{"compound": "Si0.5Ge0.5(100)-2×1 with one H saturating the dangling bond of each dimer atom", "system": "etch step (*Ge)2(*SiH)Ge• + HCl(g) → (*Ge)2(*SiH)GeCl + H(g) (the dangling bond taking Cl from HCl), 1.22 nm² surface cell", "method": "r2SCAN+rVV10", "remark": "its k-points omit Γ, so the gap may be too wide; one random arrangement of the alloy", "highest occupied orbital energy of the initial slab on the absolute vacuum scale [eV]": -4.99, "pre-reaction lowest unoccupied energy level of the slab with respect to vacuum [eV]": -4.10, "top of the slab's occupied states relative to vacuum at the end of the step, with any evolved gas removed [eV]": -5.39}
{"compound": "hafnium", "space_group": "P63/mmc", "system": "substitutional Pd", "method": "PBEsol on r2SCAN geometries", "remark": "not checked against measurements", "solution energy of Pd relative to bulk Pd [eV]": -0.60}
{"compound": "silicon", "space_group": "Fd-3m", "system": "Mn_Si at the 30° Shockley partial, Burgers vector 1/6⟨112⟩, line along ⟨110⟩, glide plane (111), core structure: glide set, with its core atoms paired along the line, one defect per 15.4 Å of line", "method": "HSE06 on r2SCAN geometries", "remark": "the same calculation in r2SCAN missed its lab check", "binding energy to the dislocation (positive = attractive) for a mid-gap Fermi level, charge state -1 at the core and 0 in the bulk [eV]": 1.12, "defect–dislocation interaction energy at defect charge q = 0, with attraction counted as positive [eV]": 1.04, "defect–dislocation interaction energy at defect charge q = -1, with attraction counted as positive [eV]": 1.16}
{"compound": "titanium", "space_group": "P63/mmc", "system": "free-standing (10-11) slab, 2.9 nm thick,, 26 atomic layers thick, both Ti surface layers 0.37 Å above the subsurface layer as cut, current in the [11-2-3] direction at 300 K", "method": "RPBE on rescaled r2SCAN geometries", "remark": "not checked against measurements; functionals differ widely on its moments", "width-normalised Sharvin conductance G_Sh/W [G₀/nm]": 16.1, "Sharvin conductance per unit cross section G_Sh/A [×10¹⁵ S/m²]": 0.426, "ballistic G/A as a fraction of the bulk value": 0.636, "CRTA conductivity divided by the bulk value at identical τ": 0.431, "percentage of ballistic conductance carried by majority-spin electrons [%]": 48}
{"compound": "alpha-aluminum oxide", "system": "pair made of a Zn substitutional on Al and the Cu interstitial, charge +1, spin 1/2, about C1 symmetry, nucleus: Cu with 6 O at 1.95 to 2.09 Å, 1 Zn at 2.18 Å and 1 Al at 2.28 Å, part of the defect and with the most spin", "method": "DD-PBE0 on HSE06 geometries", "remark": "transition-metal guests' couplings missed their lab check; much of the isotropic part may be the PAW potential's error; the orbital term is left out, and may be large", "isotropic hyperfine coupling constant a_iso for ⁶³Cu [MHz]": -299}
{"compound": "magnesium oxide", "space_group": "Fm-3m", "system": "pair made of a N substitutional on O and a Na substitutional on Mg, charge -1, spin 1/2, about C4v symmetry, nucleus: O with 6 Mg at 2.08 to 2.13 Å, 3.01 Å from the atom with the most spin, mean of 4 alike", "method": "r2SCAN on HSE06 geometries", "e²qQ/h for ¹⁷O [MHz]": 0.36, "Voronoi atomic spin population ρ [electrons]": -0.002}
{"compound": "β-Si3N4(0001) surface terminated with 6.0 NH2 and 6.0 NH per nm²", "system": "band of the free N-H stretch of hydrogen-bonded NH2 bonded to Hf and Si (one mode per cell) at the reacting site after the step N-HfCl2(NH2)* + NH3 → N-HfCl(NH2)2* + HCl (earlier: HfCl4 binds at N-H and loses Cl as HCl, then NH3 replaces the grafted group's Cl with NH2, releasing HCl), cell area 1.5 nm²", "method": "r2SCAN+rVV10", "remark": "such values missed their lab check in r2SCAN+rVV10; the product may have lower forms; rough for a hydrogen-bonded group", "anharmonic vibrational frequency in the Morse approximation [cm^-1]": 3302}
{"compound": "an extra Li atom in amorphous Cu50Zr50", "system": "relaxed from the largest voids, mean over sites", "method": "r2SCAN", "remark": "not checked against measurements; a learned potential made the glass", "solution energy relative to bulk Li [eV]": 0.73, "transition-state solution energy for the easiest hop, relative to bulk lithium [eV]": 1.43}
{"compound": "amorphous Ga-Zn oxide (Ga:Zn = 1:5)", "system": "78 O atoms, defect-free, quenched sample 7", "method": "HSE06 on r2SCAN geometries", "remark": "such values missed their lab check; a learned potential made the glass", "average magnitude of the ¹⁷O quadrupole coupling constant C_Q over all O atoms [MHz]": 3.17, "mean abs(C_Q) of ¹⁷O (23 sites, O–metal CN = 3) [MHz]": 4.47, "mean abs(C_Q) of ¹⁷O (52 sites, O–metal CN = 4) [MHz]": 2.62, "mean abs(C_Q) of ¹⁷O (3 sites, O–metal CN = 5) [MHz]": 2.72}
{"compound": "CdTe (F-43m) with P replacing 3.12% of the Te atoms (4.5×10²⁰ cm⁻³)", "system": "periodic doping, neutral charge state, lattice vectors held at pristine r2SCAN+rVV10 values, SOC off", "method": "r2SCAN", "remark": "not checked against measurements", "change in VBM energy due to doping, with the host atom cores as reference [eV]": 0.049, "fraction of spectral weight preserved at the valence band edge [%]": 97, "P contribution to the valence band maximum [%]": 3.8, "host-core-aligned shift of the conduction band minimum (CBM) with doping [eV]": 0.020, "band-unfolding weight of the CBM state [%]": 100, "P character of the CBM [%]": 1.7}
{"compound": "molybdenum phosphide", "space_group": "P-6m2", "system": "Be interstitial", "method": "r2SCAN", "remark": "not checked against measurements", "solution energy of Be relative to bulk Be [eV]": 1.25}
{"compound": "O vacancy plus 2 H close to the interface between SiO2 and 4H-polytype SiC(11-20)", "system": "z = 0.6 Å into amorphous SiO2, with z = 0 at interface 1", "method": "HSE06", "remark": "one site in one model; one charge is only metastable; the passivant doesn't stay bonded at the defect; a nearby site is lower; a lower state of another sort isn't counted; the defect moves or rebonds away from this site; this method missed its lab check", "(+2/+1) charge transition level above the VBM of 4H-SiC [eV]": -0.56}
{"compound": "wurtzite AlN", "space_group": "P63mc", "system": "Mn on Al's site, charge -1, spin 5/2, about C3v symmetry, nucleus: N with 3 Al at 1.84 to 1.85 Å and 1 Mn at 2.08 Å, 2.08 Å from the atom with the most spin", "method": "HSE06", "smallest-magnitude principal value of the ¹⁴N hyperfine tensor [MHz]": 0.85, "nitrogen-14 hyperfine interaction tensor eigenvalue with the middle absolute value [MHz]": 0.85, "¹⁴N hyperfine A-tensor eigenvalue with the largest absolute value [MHz]": 1.55, "part of the ¹⁴N hyperfine constant a_iso due to core-electron spin polarization [MHz]": -0.34}
{"compound": "amorphous InGaZnO_x (In/Ga/Zn molar ratio 1/3/2)", "system": "O atom (bonded to 1 In, 1 Ga and 1 Zn; 3.64 Å from the defect) at an O vacancy (charge +2; the missing O was bonded to 2 In and 1 Ga; nearest metals In at 2.2 Å, Ga at 2.8 Å, In at 3.0 Å, Zn at 3.2 Å and Ga at 3.3 Å)", "method": "r2SCAN", "remark": "not checked against measurements; a learned potential made the glass; without the cell's charged background, about 0.2 eV higher per unit of positive charge; with the core hole its sign may differ", "initial-state O 1s core-level binding energy shift relative to the O average in the defect-free film [eV]": -0.51, "ΔE_B(O 1s, initial state) with respect to the same site in the defect-free cell [eV]": 0.06}
{"compound": "HF* → F* + H* bond scission on Al-terminated Al3Ti (110) pre-covered with 15.0 F nm⁻²", "system": "surface cell area 1.4 nm²", "method": "RPBE//rev-vdW-DF2", "remark": "the surface itself rearranges; the layer rearranges into a higher form than its reference, and a lower one may exist; an adsorbed state may be short-lived; the layer has a lower arrangement that the search missed; the barrier may be too high, as the path starts above the reactants' lowest state; counts from the reactant's rearranged layer; the top may be too high, as its layer is in a higher form than the reactant's; may include a further rebuilding of the surface; a lower path, on which other bonds change too, may exist; the saddle is mainly another motion than the bond's breaking", "E_a,rev (from separately adsorbed products) [eV]": 3.13}
{"compound": "amorphous ternary oxide containing indium and gallium in a mole ratio of 1 to 2", "system": "Ga atom (neighbours O at 1.86, 1.87 and 1.89 Å; H at 1.52 Å; nearest metal Ga at 3.03 Å; 1.52 Å from the defect) at an O vacancy holding one H (charge -1; as H on metal; the missing O was bonded to 3 Ga; nearest metals Ga at 2.0 Å, Ga at 2.0 Å, Ga at 2.6 Å, In at 3.2 Å and Ga at 3.3 Å)", "method": "r2SCAN", "remark": "not checked against measurements; a learned potential made the glass; metals trap two of the electrons, and in HSE06 such forms are almost never as stable as charge +1; without the cell's charged background, about 0.2 eV higher per unit of positive charge; with the core hole its sign may differ", "initial-state Ga 1s core-level binding energy shift relative to the Ga average in the defect-free film [eV]": -0.47, "ΔE_B(Ga 1s, initial state) with respect to the same site in the defect-free cell [eV]": -0.53}